Formula  Case  Theory  Remark  Result
aqueous-phase reaction of Si(OH)F2-OH with F⁻ that breaks the Si–O bond  3 extra explicit H2O, [etchant] = 1 M, associative pathway  ωB97M-V/SMD//B3LYP-D4  this method missed its lab check  electronic energy of the second transition state relative to the separated reactants (2 H transfers) -5.3 kJ/mol; electronic energy of the second intermediate relative to the separated reactants (adduct) -11.7 kJ/mol; electronic energy of the third transition state relative to the separated reactants (Si-O breaks and H transfer) -7.2 kJ/mol
the aqueous cleavage of the Si-Cl bond of SiH(SiH3)2-Cl (a cluster model of silicon after a halogen's etch) by HF  3 further explicit waters, etchant at 1 mol/L, associative path  ωB97M-V/SMD//B3LYP-D4  this method missed its lab check  electronic energy of the second transition state relative to the separated reactants (H transfer) -52.7 kJ/mol